{"formula": "In4GaAlN3As3", "sg": "Cm", "case": "at 10 gigapascals", "xc": "r2SCAN", "distance from nitrogen to the furthest atom in its first coordination sphere [Å]": 2.271, "(V − V0)/V0 [%]": -8.977}
{"formula": "SrMg3PbN4", "sg": "Cm", "case": "-3% uniaxial strain parallel to [001]", "xc": "r2SCAN", "distance from nitrogen to the furthest atom in its first coordination sphere [Å]": 2.258, "⟨ε⊥⟩ [%]": 0.625}